{"compound": "Mg7Co2O9", "space_group": "I4/mmm", "method": "a search for hops corrected in HSE06 (with a learned potential, which alone relaxed some or all structures)", "remark": "here with no correction for the supercell's size", "migration barrier for O by vacancies along the easiest path, by HSE06 [eV]": 2.16}